crystal & symmetry & theory & result \\
\hline
MnCo$_{7}$ & Fm-3m, #225 & PBEsol+DMFT & largest long-lived d-shell local moment in the paramagnetic state 2.193 μB; largest equal-time local magnetic moment of any d shell 2.819 μB \\
Sr$_{2}$SiTeSe$_{3}$ & P2$_{1}$/m, #11 & PET-MAD-S 1.6 (machine-learned potential) & volume 29.3 Å3/atom \\